{"compound": "cyclo[CH(SiI)CHCHCHCH]* → Cp(ads) + SiI* on the Co/Si-terminated (110) surface of CoSi₂", "method": "r²SCAN+rVV10//rev-vdW-DF2", "remark": "not checked against measurements", "ΔE of reaction with adsorbates at infinite separation [eV]": -0.47}
{"compound": "bare wurtzite ZnO(10-10)", "system": "ordered monolayer of the carboxylic acid C7HF5O2 (R-COOH → RCOO* + H*, R = pentafluorophenyl, H* on a surface anion), 2.98 molecules per nm², 1 per cell", "method": "rev-vdW-DF2", "remark": "this kind of calculation missed its lab check; such changes were mostly too negative", "coating-induced work function change Δφ from the vacuum level shift under flat-band conditions [eV]": 0.06}